CrRhTe2 (space group P-3m1)
functional: r²SCAN
mean atomic volume: 21 Å³ per atom

Ca₃N (space group P6₃/mcm)
functional: r2SCAN+rVV10
mean atomic volume: 29 Å³ per atom